First-principles data

AcNiPb in P-6m2 by r²SCAN -> net magnetic moment μ 0.00 μB/atom
ZnZrNI3 in Pmmn by HSE06 -> theoretical energy gap 1.73 eV
ThAg2As2 in R-3m by HSE06, of the electrons alone, at long wavelengths -> Δn 0.519, optical refractive index 4.010
LiTcSn4 in I4/mcm by r²SCAN+rVV10 -> formation energy -0.14 eV per atom
KZrSe₂ in P6₃/mmc by r²SCAN+rVV10, from the Fermi surface -> mean plasma frequency 2.45 eV
Pd₂Hg in Immm by r²SCAN+rVV10 -> Fermi-level density of states 0.36 per eV per atom
CsBrF₂ in P4/mmm by HSE06 -> theoretical energy gap 4.10 eV
InAlAs₂ in R3m by HSE06 -> theoretical Eg^dir 1.26 eV
Ni₃CdZn₂ in P4/mmm by r²SCAN -> volume per atom 12.6 Å3/atom
platinum triiodide in C2/c by r²SCAN+rVV10 -> 4ph scattering rate Γ_4ph normalised by the total rate for heat-carrying modes at 300 K (BTE with r2SCAN force constants) 11 %, largest principal value of the r2SCAN BTE lattice thermal conductivity tensor at 300 K 1.07 W m⁻¹ K⁻¹
LiCu₂ in I4/mmm by r²SCAN -> electrical resistivity at 300 K 4.1 μΩ-cm
matlockite-type strontium fluorobromide in P4/nmm by r²SCAN -> thermal pressure coefficient at 300 K (r2SCAN) 2.66 MPa/K
BaW3P3 in P63/m by r²SCAN -> volume per atom 21.7 Å3/atom
barium tantalum oxynitride in P3₁ by at 0 K, r²SCAN -> largest clamped electro-optic coefficient 80.72 pm/V, clamped (n³r/ε)_max with ε along the field 8.78 pm/V, highest clamped EO figure of merit n³r 1383.5 pm/V
Bi₂SnTe₄ in R3̄m by r²SCAN+rVV10 -> formation energy -0.28 eV per atom; vs experiment: formation enthalpy = -170.5 kJ/mol (298 K, EMF)
AuSe6Br2 in P-1 by rev-vdW-DF2 -> formation energy -0.03 eV per atom
La₃S₄ in I4̄3d by PBEsol, quasi-harmonic to first order -> direction-averaged linear CTE at 300 K from PBEsol 14.1 ppm/°C, mean linear CTE (300–1000 K, PBEsol) 14.8 ppm/°C, mode-averaged Grüneisen parameter at 300 K calculated with the PBEsol functional 2.01, PBEsol thermal pressure coefficient at 300 K 3.48 MPa/K; vs experiment: linear thermal expansion coefficient = 11.4 10⁻⁶/K, Grüneisen parameter = 2 (high-temperature value)
Pd₅AgP in P4/mmm by r²SCAN -> solar-weighted absorptance of a planar surface 38 %, plasmonic figure of merit −ε′/ε″ at 633 nm 0.28, power reflection coefficient at 633 nm 57 %, luminous transmittance in daylight (10 nm film) 27 %, variation of reflectance R with polarisation at 633 nm 10 points, avg. imaginary dielectric constant from band-to-band transitions (800–2500 nm) 34.9
CaMgZr₂N₄ in P2/m by r²SCAN -> D_calc 5.04 g cm⁻³, formation energy ΔEcp relative to the most competing phases 42 meV/atom, cohesive energy 5.94 eV per atom
Ni₈Bi₈SI in P4 by r²SCAN+rVV10 -> D_calc 9.54 g cm⁻³, formation energy ΔEcp relative to the most competing phases -3 meV/atom, cohesive energy 3.70 eV per atom, Fermi-level density of states 0.51 per eV per atom
Ac₂MgSnO₆ in R3̄ by r²SCAN -> D_calc 8.55 g cm⁻³, formation energy ΔEcp relative to the most competing phases -56 meV/atom, cohesive energy 5.98 eV per atom
lead(II) iodide in Pmmn by r²SCAN+rVV10 -> net magnetic moment μ 0.00 μB/atom
Na₂BaOsH₆ in F4̄3m by r²SCAN -> theoretical energy gap 2.28 eV
SnS in Cmmm by r²SCAN+rVV10 -> formation energy -0.40 eV per atom; vs experiment: SnS (Pnma): formation enthalpy = -100 kJ/mol (298 K)